Computed values

Q: What does HSE06 give for a bismuth–carbon defect pair (Bi(Ge)–C(Ge)) in diamond-cubic Ge (at the measured lattice, charge 0, spin 1/2, about C3v symmetry, nucleus: Ge with 4 Ge at 2.45 Å, 8.37 Å from the atom with the most spin, mean of 3 alike) (remark: the isotropic part lacks core polarization)?
A: The germanium-73 hyperfine tensor eigenvalue closest to zero is -10.4 MHz, the ⁷³Ge A-tensor principal component (second largest in magnitude) is -10.6 MHz and the germanium-73 hyperfine interaction along the principal axis of strongest coupling is -12.4 MHz.

Task: estimate the HSE06 result for Y on Ge's site in α-quartz GeO2 (P3121) (charge 0, spin 1/2, about C1 symmetry, nucleus: Ge with 4 O at 1.73 to 1.74 Å, 4.43 Å from the atom with the most spin) (remark: a lower, rearranged state exists; the isotropic part lacks core polarization).
Answer: germanium-73 hyperfine tensor eigenvalue closest to zero 0.74 MHz, ⁷³Ge A-tensor principal component (second largest in magnitude) 0.78 MHz and germanium-73 hyperfine interaction along the principal axis of strongest coupling 0.80 MHz

Q: What does HSE06 give for silicon-site nickel in zinc blende Si₀.₅Ge₀.₅ (F-43m, no. 216) (an ordered alloy, charge -1, spin 1/2, about Cs symmetry, nucleus: Ge with 4 Si at 2.40 Å, 6.1 Å from the atom with the most spin, mean of 2 alike) (remark: not the lowest state that a search found; not HSE06's ground state; the isotropic part lacks core polarization)?
A: The germanium-73 hyperfine tensor eigenvalue closest to zero is -6.35 MHz, the ⁷³Ge A-tensor principal component (second largest in magnitude) is -6.57 MHz and the germanium-73 hyperfine interaction along the principal axis of strongest coupling is -9.12 MHz.

Task: estimate the HSE06 result for a germanium–hafnium defect pair (Ge(Si)–Hf(Si)) in beta-Si₃N₄ (P6₃/m, no. 176) (charge -1, spin 1/2, about C1 symmetry, nucleus: Ge with 4 N at 1.79 to 1.83 Å, part of the defect, 3.33 Å from the atom with the most spin) (remark: this charge is never the stable one; the isotropic part lacks core polarization).
Answer: germanium-73 hyperfine tensor eigenvalue closest to zero 0.08 MHz, ⁷³Ge A-tensor principal component (second largest in magnitude) 0.12 MHz and germanium-73 hyperfine interaction along the principal axis of strongest coupling -0.24 MHz